Nb5Mn4Ru (space group P4/mmm), (110) surface, 4.3 Å slab | HSE | calculated band-gap energy 0.0 eV
V6Mo2Mn (space group C2/m), (010) surface, 6.4 Å film | WC | electron work function 4.5 eV
ordered Mg0.75Zn0.25O (space group Imm2), (100) surface, 8.7 Å slab | HSE | average nearest-neighbor distance ⟨d_NN⟩ 1.974 angstrom | film thickness (nucleus to nucleus) 7.029 angstrom | shortest interatomic distance 1.934 angstrom
SnGe5 (space group P1) | GGA-PBEsol | density of states within about 0.4 eV of the Fermi energy 0.066 states/eV per atom
Na4SnSe4 (space group P-421c), (001) surface, 3.6 Å film | WC (remark: doubtful: it includes the strain energy of another functional's geometry) | surface formation energy 0.3 J/m²
Ag8Cu, (100) thin film, around 9 Å thick, {731} surface in the parent cubic setting, substitutional Pd on the outermost Ag sites | BEEF-vdW | density of states within about 0.2 eV of the Fermi energy 0.319 states/eV per atom
SnGe3O8 (space group P2/m), Zr substituting for Sn, 1 in 4 | AM05 (remark: doubtful: it includes the strain energy of another functional's geometry) | substitution energy E_sub -4.6 eV
B20 RuGe (space group P2_13), Cl-for-Ge substitution (Cl_Ge), Cl doping level: 25% | TPSS (remark: doubtful: a missing or small moment may come from starting with too little spin, or none) | net spin magnetic moment per cell 0.001 Bohr magnetons | largest local magnetic moment (spin contribution) 0.000 Bohr magnetons
YbRu2Si2 (space group I4/mmm), (100) surface, 4.1 Å slab | GGA-PBEsol | surface formation energy 2.3 J/m²
TaPdNiTe3 (space group P2_1/m) | DFT-LDA (remark: doubtful: it includes the strain energy of another functional's geometry) | E_f -0.3 eV/atom
In3SeF7, Cl substituting for F (site 1 of 3) in a sheet, 1 in 21 | r²SCAN (remark: doubtful) | ionisation energy 7.9 eV
BeZnTe2 (space group I-42d), (110) surface, 4.1 Å film | WC (remark: doubtful: it includes the strain energy of another functional's geometry) | surface formation energy 0.4 J/m²